First-principles data

zinc-blende GaAs [F-43m], Pt on Ga's site, charge +1, spin 1, about Cs symmetry, nucleus: As with 4 Ga at 2.45 to 2.46 Å, 6.2 Å from the atom with the most spin, mean of 2 alike, the lower in isotropic coupling's size of 2 such by HSE06 (remark: the ground state is unsure; sensitive to the k-mesh; the isotropic part lacks core polarization; in a test radical the isotropic part was over 25% off the all-electron value) → isotropic ⁷⁵As hyperfine coupling a 11.9 MHz, axial ⁷⁵As hyperfine coupling b (A∥ = a + 2b) 7.39 MHz